Formula  Space group  Case  Theory  Ionization potential (IP) [eV]
tetragonal Fr5HF4(100) slab  No. 87  9.7 Å film  r2SCAN meta-GGA  3.05
tetragonal ordered Hg0.5Zn0.5O(110) slab  No. 122  8.8 Å film  vdW-DF3-opt1  6.32